First-principles data

## orthorhombic indium gold oxide (InAu₃O₂) [Pmma]
DFT (r2SCAN) results
longest In–neighbour distance in the first coordination sphere: 2.381 Å

## monoclinic ordered Ge₀.₁₈₇₅Si₀.₈₁₂₅ [Pm], -0.75% biaxial strain in the (001) plane
DFT (PBE) results
longest Ge–neighbour distance in the first coordination sphere: 2.431 Å
lattice strain Δd/d0 of the (001) planes: 0.313 %

## hexagonal FH₄N [P6₃mc]
r²SCAN+D4 results
elastic stiffness constant C33: 38.12 GPa
elastic stiffness constant C44: 4.24 GPa
polycrystalline Poisson's ratio ν (Hill average): 0.427
speed of sound (longitudinal, polycrystalline): 6.064 km/s
shear sound speed (polycrystalline): 2.165 km/s
Debye temperature (elastic): 339.3 K

## rhombohedral Nb-Co compound Nb₇Co₆ [R3̄m], -1.5% biaxial strain in the (0001) plane
DFT (PBE) results
cell length a: 4.898 Å
c: 26.41 Å
crystallographic density Dx: 9.116 g/cm^3
average nearest-neighbor distance ⟨dNN⟩: 2.540 Å
minimum distance from Co to its nearest neighbors: 2.393 Å
longest Co–neighbour distance in the first coordination sphere: 2.980 Å

## ordered BiBr₁.₅I₁.₅, 2D sheet, +1.2% uniaxial strain in its plane, at right angles to a shortest lattice vector
DFT (r2SCAN) results
remark: doubtful
ionization potential: 7.06 eV

## TiGaO3 [R3c]
DFT (PBEsol) results
crystallographic density Dx: 5.394 g/cm^3
average nearest-neighbor distance ⟨dNN⟩: 1.944 Å
cell length a: 5.094 Å
c: 13.61 Å
mean bond length between the Ga site and its 6 nearest neighbours: 2.040 Å

## hexagonal copper rhodium arsenide (CuRhAs) [P6̄2m]
PET-OMat-S (machine-learned potential) results
Hill-averaged shear modulus GH: 14.68 GPa
aggregate Young's modulus Y (VRH): 42.62 GPa
elastic stiffness constant C11: 210.8 GPa
elastic stiffness constant C12: 147.8 GPa
elastic stiffness constant C13: 122.6 GPa
elastic stiffness constant C33: 147.2 GPa

## monoclinic platinum nickel germanide (PtNiGe) [Pm], -0.8% biaxial strain in the (010) plane
DFT (PBE) results
longest Ge–neighbour distance in the first coordination sphere: 2.883 Å
lattice strain Δd/d0 of the (010) planes: 1.334 %

## rhombohedral ordered In₀.₅Al₀.₅P [R3m], -2% biaxial strain in the (0001) plane
DFT (PBE) results
atomic volume: 22.9 Å³/atom

## tetragonal Gd-Mn-Co-Pb compound Gd₂MnCoPb₂ [P4̄m2]
DFT (PBEsol) results
electronic density of states at the Fermi level N(EF): 0.791 states/eV per atom
DOS spin polarization near EF: 16.68 %
maximum spin magnetic moment on a single atom: 6.966 Bohr magnetons

## monoclinic InN₂OTa [C2/m]
DFT (PBEsol) results
calculated electronic band gap: 0.60 eV

## tetragonal niobium phosphide (NbP) [I4₁md], +0.5% biaxial strain in the (100) plane
DFT (PBEsol) results
atomic volume: 15.6 Å³/atom